DFT results

HSE06 on r²SCAN+rVV10 geometries run on (001) rs-MgO/rs-CaO SL, 2 and 2 cation planes in turn, stress-free, space group P4/nmm (remark: not checked against measurements) finished: computed band gap Eg = 5.70 eV
rev-vdW-DF2 run on reaction Ti(N(CH3)2)3(Cp)* → Ti(N(CH3)2)2(Cp)* + N(CH3)2* on Si-terminated C54-TiSi2(111) (remark: this method missed its lab check) finished: forward activation barrier from the adsorbed reactant = 0.73 eV, saddle-point energy with respect to the gaseous reactant = -0.51 eV
harmonic transition-state theory on r²SCAN+rVV10//rev-vdW-DF2 run on the reaction hfac* → CHC(CF3)O* + CF3CO* on Ru(0001), hfac: hexafluoroacetylacetonate (remark: the same calculation in rev-vdW-DF2 missed its lab check on barriers) finished: base-10 logarithm of the forward reaction rate constant in s⁻¹ at 200 °C = 5.5, base-10 logarithm of the forward reaction rate constant in s⁻¹ at 300 °C = 7.0, base-10 logarithm of the forward reaction rate constant in s⁻¹ at 400 °C = 8.0, log10 of the reverse rate constant in s⁻¹ at 300 °C, per site at unit coverages = 6.1
PBE0-D3(BJ)//ωB97X-D3(BJ) run on gas-phase ion-pair dissociation e⁻ + SbOBr → SbO⁺ + Br⁻ + e⁻ (remark: not checked against measurements) finished: thermochemical threshold at 0 K = 7.85 eV
r²SCAN ΔSCF run on amorphous InGaZnO4 generated with a cooling rate of 3 K/ps, defect-free, quenched sample 8 (remark: such values missed their lab check; a learned potential made the glass) finished: avg. O 1s − In 3d BE separation shift (sample minus In2O3 crystal) = 0.00 eV, Δ(ΔBE) vs. crystalline β-Ga2O3 (mean O 1s BE minus mean Ga 2p BE) = -0.28 eV, avg. O 1s − Zn 2p BE separation shift (sample minus ZnO crystal) = -0.45 eV
PBEsol ΔSCF on r²SCAN+rVV10 geometries run on hydroxylated monoclinic HfO2(-111), with 2.3 terminal OH and 2.3 bridging OH per nm², Hf atom (in C2H7HfO3; bonded to 3 O, and to 2 O of the surface) of the adsorbed product of the step O-Hf(OMe)3* + H2O → O-Hf(OH)(OMe)2* + MeOH (earlier: Hf(OMe)4 monomer binds at O-H and loses OMe as MeOH), coverage 0.76 per nm² (remark: not checked against measurements; the product may have lower forms; less sure for a transition metal in a compound) finished: core-level Hf 4f7/2 binding-energy shift (relative to Hf bonded to 4 O in gaseous Hf(OMe)4) = -0.06 eV
r²SCAN+rVV10 run on a-SiC:H with 42 at.% H (modeled as Si40C44H60), reaction Si-Si + HF → Si-F + H-Si of one molecule with one Si-Si bond, at one 2.49 Å bond picked for a low product, with the attacked Si bonded to 1 H, 2 C and 1 Si, and the leaving Si to 3 C and 1 Si at angles of 98°, 107° and 135° to the bond, in the product (remark: the glass is a bond-switching model) finished: distance between the attacked and leaving Si atoms = 3.90 angstrom, Si···F separation of the attacked centre and the guest molecule's F = 1.63 angstrom, F(molecule)–H(transferred) distance = 2.25 angstrom, distance d(Si–H) between the leaving and transferred atoms = 1.46 angstrom
DFT (r2SCAN) run on CoSi2 (space group #225), B interstitial defect (remark: not checked against measurements) finished: formation energy relative to the most stable B site in the extreme Co-rich limit, where a native defect has zero formation energy = 1.67 eV, formation energy relative to the most stable B site in the extreme Si-rich limit, where a native defect has zero formation energy = 2.61 eV, formation energy above that of the most favorable B site, for chemical potentials at the middle of their allowed range = 2.14 eV
r²SCAN+rVV10 run on α-cristobalite SiO2(101) with 4.9 F per nm², etch step (*O)3SiF + H(g) → (*O)2SiHF + *O• (H• breaking the Si-O back bond, from the Si side), 1.63 nm² cell (remark: not checked against measurements) finished: reactant adsorption energy (negative if bound) = -0.05 eV, energy of reaction (infinitely separated reactants to product) = 1.72 eV
ωB97M-V/SMD//B3LYP-D4 with no outer waters run on aqueous [Zn(C5H8NO2)(H2O)4]⁺, octahedral, singlet, ligand bound by 1 amine N and 1 carboxyl O; ligand, in any protonation state: L-prolinate finished: Zn–O(carboxyl) Wiberg bond index = 0.13, Wiberg bond order between zinc and the ligand's amine nitrogen = 0.16, lowest Zn–O(H2O) WBI = 0.09, greatest Zn–Ow Wiberg index among the water ligands = 0.11
ωB97M-V//ωB97X-D3(BJ) run on gaseous Mo(NtBu)(NH2)2⁻, anion of: diamido(tert-butylimido)molybdenum finished: spin multiplicity of the ground state = 2
a collision-limit estimate on CCSD(T)//PBE0-D3(BJ) run on gas-phase reaction ZrCl3(NHiPr) → ZrCl3 + NHiPr (remark: not checked against measurements) finished: upper bound on log10(k∞/s⁻¹) at 200 °C = -25.2, upper bound on log10(k∞/s⁻¹) at 300 °C = -17.4, upper bound on log10(k∞/s⁻¹) at 400 °C = -11.8
a collision-limit estimate on ωB97M(2)//PBE0-D3(BJ) run on gas-phase reaction W(NtBu)2Br2 → W(NtBu)2Br + Br (remark: not checked against measurements) finished: upper bound on log10(k∞/s⁻¹) at 200 °C = -24.9, upper bound on log10(k∞/s⁻¹) at 300 °C = -17.4, upper bound on log10(k∞/s⁻¹) at 400 °C = -12.1
RPBE//rev-vdW-DF2 run on reaction MoO(acac)2(OH)* + H* → MoO(acac)2* + H2O* on Mo(110), acac: acetylacetonate (remark: only an estimate, as no saddle converged) finished: activation energy relative to the separately adsorbed reactants = 1.43 eV
transition-state theory on r²SCAN+rVV10 run on NH2/NH-terminated amorphous Si3N4 (4.3 NH2/nm², 4.3 NH/nm²), reaction [C5H7O2]* + Mo(C6H6)2 → [C5H7O2]Mo(C6H6)* + C6H6 at a full inhibitor layer of acetylacetone (enol) (bound by Hacac + NH2* → C5H7O2* + NH3; 3.4 per nm²), less one molecule per cell,, 1.16 nm² cell, gas at 10 Pa (remark: not checked against measurements; a structure isn't fully relaxed; from a constrained structure, not a true saddle; its edge-sharing tetrahedra may be unusually reactive; one patch of a glass that a learned potential made; the slab has a lower form; with estimated vibrations) finished: decadic logarithm of the reaction probability per incident molecule at 250 °C = -10.8
DFT (r2SCAN) run on a Si vacancy near the interface of SiO2 on the polar faces of 4H-SiC, 0.7 Å into the 4H-SiC from interface 1, the Si face, (0001), of 4H-SiC against SiO2, at a site bonded to 3 C + 1 O (remark: one site in one model; a metastable level in HSE06; the defect moves or rebonds away from this site; includes a wider rearrangement of the stack; its rebonding leaves an atom further out short of a bond; a broken-symmetry spin state; the same calculation in HSE06 missed its lab check) finished: (0/-1) charge transition level above the VBM of 4H-SiC = 1.61 eV
scalar-relativistic r²SCAN run on free pair of neutral rhodium and rhenium atoms, lowest electronic state found, positive if the Re end is positive finished: μ at 1.5 Å separation = 0.21 D, μ at 1.6 Å separation = 0.47 D, μ at 1.8 Å separation = 0.92 D, μ at 2 Å separation = -1.02 D, μ at 2.2 Å separation = -0.55 D
r²SCAN+rVV10 run on Hf-doped layered hexagonal GaN with charge-compensating cation vacancies (Hf on 6.25%, vacancies on 2.08% of cation sites), layers held flat, stress-free, one quasi-random Ga44Hf3N48 cell (remark: not checked against measurements) finished: energy relative to the wurtzite phase = 381.3 meV per formula unit
rev-vdW-DF2 run on cyclo[C(CH3)(SiI)CHCHCHCH] on Si-terminated PtSi(011) (axes b < a < c) (remark: this method missed its lab check) finished: formation energy ΔEf with respect to gaseous CH4, SiH4, HI and H2 = 3.79 eV
one-shot HSE06 on r²SCAN+rVV10 orbitals and geometries run on slab model of the orthorhombic Pca21 ZrO2 (110) surface (free-standing, 8 cation layers), polar axis c, with 5 H2O taken up on each face per 37 Å² cell (remark: not checked against measurements; some molecules are loosely bound and turn easily; sensitive to the arrangement of H; the k-mesh can miss a band edge) finished: mean electron affinity χ of the two faces, referenced to the bulk conduction band minimum = 0.90 eV
RPBE//rev-vdW-DF2 run on H atom transfer from adsorbed CH3NH2 to the Si-terminated NiSi2(111) surface, leaving CH2NH2* (remark: not checked against measurements) finished: reaction energy with each species adsorbed separately = 0.28 eV
DFT-PBEsol run on Σ29 (423)[11-2] symmetric tilt grain boundary in rock-salt MgO (remark: from thin grains and few k-points, so it can be tenths of an eV off) finished: highest occupied state energy referenced to the bulk valence-band maximum = 0.32 eV, energy of the lowest empty state relative to the bulk conduction-band edge = -1.06 eV
rev-vdW-DF2 run on NH2N* → NH2* + N* on Rh(111) (remark: this method missed its lab check) finished: forward activation barrier from the adsorbed reactant = 0.81 eV
rev-vdW-DF2 on r²SCAN+rVV10 geometries run on GeO2 (amorphous), reaction Ge-O + H2O → Ge-OH + H-O of one molecule with one Ge-O bond, at one 1.75 Å bond picked as typical, with the attacked Ge bonded to 4 O, and the leaving O to 2 Ge at an angle of 122° to the bond (remark: barely checked against measurements; a learned potential made the glass; other bonds change too; probably about 0.2 eV too low, to judge by coupled cluster on molecules; includes the molecule's move from another atom, where it may react more easily; the attacked bond doesn't fully break) finished: activation barrier ΔE‡ referenced to the molecule's most stable precursor state at the bond = 1.30 eV